DFT results

SrCd3F8 (Pm-3m) | GGA-PBEsol | ε_s: 8.2
Sn2SSe3 (#156), Bi_Sn center (next to 6 Se), Bi doping level: 12.5% | PBE+D3(BJ) (remark: doubtful: the moment doesn't fit the electron count, so bands are partly filled on this k-mesh) | total magnetic moment per cell: 0.539 Bohr magnetons | highest spin magnetic moment among all atomic sites: 0.043 Bohr magnetons
alpha-B2O3 (P3121), neutral B interstitial, 45-atom cell | GGA-PBE | total magnetic moment per cell: 1 Bohr magnetons | highest spin magnetic moment among all atomic sites: 0.105 Bohr magnetons
CaKCO3F (#187), (11-20) surface, 7.7 Å thick | SevenNet-l3i5 (machine-learned potential) | surface formation energy: 0.44 J/m2
MgLi6F8 (#225), V_Li[0] center, supercell size: 30 atoms | GGA-PBEsol | mean radial displacement of the defect's first coordination shell (positive outward): 0.109 Å | largest atomic shift in the host crystal: 0.133 Å
Fe2PbS3 (#63) | SevenNet-0 (machine-learned potential) (remark: doubtful: it relaxed to a cell whose proportions differ from the given one's by over 8%) | arithmetic mean of the Voigt and Reuss shear moduli: 11.99 GPa | aggregate Young's modulus Y (VRH): 30.22 GPa | highest zone-center phonon frequency of the computed cell: 382.6 cm^-1 | Poisson's ratio (Voigt–Reuss–Hill average): 0.260 | longitudinal sound speed in the polycrystalline material: 2.603 km/s | transverse elastic wave velocity in the polycrystal: 1.482 km/s
LuTiN2 (P4/mmm), (110) surface, 6.7 Å film | GGA-PBEsol | surface formation energy: 1.13 J/m2
AgOs2LiO6 (#155), C_O center (next to 1 Li and 2 Os), 1 out of 24 | GGA-PBEsol | N(E) within ~0.4 eV of E_F: 0.549 states/eV per atom